Calculated properties

Task: estimate the ωB97X-D3(BJ) result for the gas-phase reaction B(CH₃)₃ + HI → BI(CH₃)₂ + CH₄.
Answer: distance between the newly bonded B and I atoms in the first product 2.15 Å, Mayer bond order of the new B-I bond in the first product 1.26, B Hirshfeld charge (first product) 0.16 e, r(H–C) for the bond formed in the second product 1.10 Å and MBO(H–C) for the new bond in the second product 1.00